First-principles data

Calculations on the F2O5Zn6 (001) surface (space group I-4m2) with r²SCAN yield an ionization energy of 7.9 eV.
Calculations on Cs6ZnSb2Te (space group R-3m) with HSE yield a theoretical band gap of 1.6 eV.
Calculations on FeCoAlGe (space group F-43m) (compare: mixture) with BEEF-vdW yield a formation energy in BEEF-vdW of -0.229 eV per atom, a spread of the formation energy over BEEF-vdW's ensemble of 0.097 eV per atom, a spread of the energy above the mixture of its competing phases of 69 meV per atom and a share of the ensemble in which it lies below the mixture of its competing phases of 11 %.
With r²SCAN, we obtain for ordered Lu6Zr5Ge0.5Si0.5O21 (space group Cm) a net moment of 0.0 μB/atom.
Calculations on the (221) surface of Sc8C2N3 (space group C2/m) with r²SCAN yield a work function of 2.8 eV.
With the study of doping limits (r2SCAN+rVV10, against HSE06's band edges), we obtain for LaLuSe3 (space group Cmcm) a p-type doping limit above the valence-band top of -0.72 eV and a n-type doping limit below the conduction-band bottom of -1.40 eV.
With r2SCAN+rVV10, we obtain for the (331) surface of In2SiF6 (space group Fm-3m) a surface energy of 0.2 J/m2.
With r²SCAN, we obtain for MnNiSi (space group P-62m) a gain of a non-collinear order over the lowest collinear one of 0.0 meV per magnetic atom, a gain of a non-collinear order with the crystal held of 0.0 meV per magnetic atom, a gain of a non-coplanar order over the lowest flat or collinear one of 0.0 meV per magnetic atom, a gain of the lowest order found, collinear or not, over the try's own of 0.0 meV per magnetic atom, a net moment per magnetic atom with spins free to turn of 3.27 μB and a magnetisation with spins free to turn of 1.05 T.
Calculations on the (210) surface of LiMgPtAl (space group F-43m) with r²SCAN yield a surface energy of 1.3 J/m2.
Calculations on gadolinium oxyhydride (space group F-43m) with r²SCAN yield a shear modulus of 74 GPa and a Young's modulus of 187 GPa.
Calculations on AgO3Pd (space group Cmmm) with r2SCANh yield a volume of 12 Å³/atom.
Calculations on Au2Cs2Pd (space group Immm) with r2SCAN+rVV10 yield a volume of 29 Å³/atom.